First-principles data

formula	space group	system	theory	smallest ħω of the three localized Cl modes in a rigid host lattice [meV]	second-lowest of the three local vibrational mode energies of Cl (host atoms fixed) [meV]	highest of the three localised-mode energies of chlorine (frozen host) [meV]
TiSi2	Cmcm	interstitial Cl, most stable site, Cl next to 4 Si and 3 Ti, host Si displaced off the lattice sites	r2SCAN meta-GGA	42	50	51
W	Pm3̄n, cubic	Clᵢ, most stable site, Cl next to 5 W	r2SCAN meta-GGA	52	57	57